HgCd2STe2 in P3m1, No. 156 | PBE | density 5.997 g/cm³ | mean distance to the nearest neighbour 2.721 Å | lattice constant a 4.532 Å | lattice constant c 11.10 Å | mean distance from the Cd site to its first shell of neighbours 2.706 Å
Ag2Hg3Cl4Br in R3m, No. 160 | PBE | density 4.918 g/cm³ | mean distance to the nearest neighbour 2.686 Å | lattice constant a 4.229 Å | lattice constant c 67.97 Å | mean distance from the Hg site to its 4 nearest neighbours 3.163 Å